## wurtzite AlN, complex formed by a substitutional Zr impurity at the Al site and a H interstitial, net charge 0 e
r²SCAN results
average Bader charge of 3 N atoms 2.0 Å from the defect center: -2.19 e
average Bader charge of 2 Al atoms 2.3 Å from the defect center: 2.41 e
average Bader charge of 2 Al atoms 2.8 Å from the defect center: 2.40 e
average Bader charge of 3 N atoms 2.9 Å from the defect center: -2.38 e
net Bader charge of one nitrogen atom located 3.1 Å from the centre of the defect: -2.26 e
net Bader charge of one aluminum atom located 3.3 Å from the centre of the defect: 2.40 e

## solid Co(C12H12) (C12H12 has SMILES c1c[cH-]c(CCc2ccc[cH-]2)c1), P$\bar{3}$c1 phase, molecular solid, 18 formula units in each primitive cell
rev-vdW-DF2 results
mean Co-C bond length: 2.087 Å
closest intermolecular C···H contact: 2.64 Å
shortest intermolecular carbon–carbon contact distance: 3.47 Å
shortest intermolecular hydrogen–hydrogen contact distance: 2.34 Å
closest intermolecular Co···C contact: 3.97 Å

## B_Si with additional H near the interface of HfO$_{2}$/SiO$_{2}$ on strained Si$_{0.75}$Ge$_{0.25}$(001) (strained to Si), 0.0 Å inside Si$_{0.75}$Ge$_{0.25}$ from interface 1, the top Si$_{0.75}$Ge$_{0.25}$ (001) surface capped by SiO$_{2}$
r²SCAN results
remark: one site in one model; shallow levels aren't counted
defect charge q stable over the whole Si$_{0.75}$Ge$_{0.25}$ bandgap: 0.00 e

## one Si atom on free-standing monolayer h-BN with a single B vacancy whose 3 rim atoms are replaced by O
HSE06-D3(BJ) on r²SCAN+rVV10 geometries results
remark: r2SCAN+rVV10 missed the one such barrier measured; bonds of the sheet break open; partly strain, at r2SCAN+rVV10's lattice constant
transition-state energy E$_{TS}$ for penetration (isolated-atom reference): 1.43 eV
transmission transition-state energy referenced to the adsorbed atom on the undefected layer: 2.21 eV

## α-quartz SiO$_{2}$, complex formed by a substitutional Hf impurity at the Si site and a Cu interstitial, charge 0, spin 1/2, about C1 symmetry, nucleus: Cu with 2 O at 2.14 to 2.17 Å and 1 Hf at 2.61 Å, part of the defect and with the most spin
DD-PBE0 on HSE06 geometries results
remark: not checked against measurements; this charge is never the stable one
⁶³Cu NQCC (eQV_zz/h): 23.8 MHz

## hydrogen-terminated silicon (100)-(2×1) with one hydrogen atom at each end of every dimer, band of the antisymmetric C-H stretch of CH3 bonded to C (12 modes per cell) at the reacting site after the step Si-H* + Hf(NEt2)4 → Si-Hf(NEt2)3* + HNEt2, cell area 1.2 nm²
PBEsol results
remark: not checked against measurements; the product may have lower forms; rough, from few k-points
sum of the two in-plane components of the infrared intensity per cell: 220 km/mol

## monoclinic HfO$_{2}$ (space group P2$_{1}$/c, no. 14), complex formed by a Hf-site vacancy and a H interstitial, spin magnetic moments of 0 and 1 μB in charge states -1 and -2, respectively, metastable in charge state -2
r²SCAN results
remark: one charge is never the lowest (negative U); one vibration describes it poorly; the host also self-traps holes; from an extrapolated curve; such barriers missed their lab check, and real ones can be far lower
classical hole capture barrier at charge -2 from the configuration coordinate diagram: 0.63 eV
non-radiative hole-capture barrier by Marcus theory, starting from charge state -2: 0.34 eV

## amorphous multicomponent oxide with In, Ga and Zn cations in a mole ratio of 3:2:1, Ga atom (bonded to 4 O at 1.83 to 1.89 Å) (the higher in coupling of 2 such), undefected host, quenched structure no. 8
r²SCAN with semicore states results
remark: such values missed their lab check; a learned potential made the glass
C_Q(⁷¹Ga): 16.7 MHz

## additional N atom in a-Ir$_{45}$Ta$_{55}$, one supercell, lowest-energy site, neighbors Ta 2.16, Ta 2.16, Ta 2.18, Ta 2.20, Ta 2.21, Ta 2.22 Å, no zero-point energy
PBEsol on rescaled r²SCAN geometries results
remark: not checked against measurements; a learned potential made the glass
dissolution energy per atom from gaseous N$_{2}$ at the most stable site: -3.20 eV

## monoclinic ZrO$_{2}$, substitutional Ba impurity at the Zr site, total magnetic moment 0 μB for q = 0 and 1 μB for q = -1
DD-r²SCAN results
remark: one charge is never the lowest (negative U)
mass-weighted lattice relaxation ΔQ between the 0 and -1 charge states: 4.00 amu^½ Å
largest single-atom relaxation between charge states 0 and -1: 0.45 Å

## amorphous In-Ga oxide (In:Ga = 2:1), O atom (neighbours Ga at 1.86 Å (which has 4 O), Ga at 2.08 Å (4 O), In at 2.13 Å (5 O), In at 2.47 Å (6 O); 2.46 Å from the defect) at an O vacancy (charge 0; the missing O was bonded to 1 In and 2 Ga; nearest metals In at 1.8 Å, Ga at 1.8 Å, Ga at 2.7 Å, Ga at 3.0 Å and In at 3.6 Å), 1 eV broadening, energy scale calibrated to ZnO's measured peak
r²SCAN with a full core hole results
remark: such values missed their lab check; a learned potential made the glass; the structure isn't a minimum in HSE06; it may ionize in a larger cell
O K-edge absorption threshold (taken at a cross-section of 0.25 Mb): 531.57 eV
O K-edge absorption centroid position in the 528–548 eV window: 538.41 eV
energy position of peak 1 of 3 in the O K-edge X-ray absorption near-edge structure: 533.5 eV
position of the 2nd of 3 oxygen K-edge absorption peaks: 535.8 eV
energy of the 3rd of 3 peaks in the O K-edge XAS spectrum: 538.3 eV

## a-InZnO (In:Zn = 2:1), O atom (bonded to 3 In and 1 Zn; 2.72 Å from the defect) at an O vacancy holding one H (charge +1; as H on metal; the missing O was bonded to 2 In and 2 Zn; nearest metals Zn at 1.8 Å, Zn at 2.0 Å, In at 2.1 Å, In at 3.0 Å and In at 3.7 Å)
LAK on r²SCAN geometries results
remark: such values missed their lab check; a learned potential made the glass; includes a lasting rearrangement of the glass
C_Q(¹⁷O): 2.75 MHz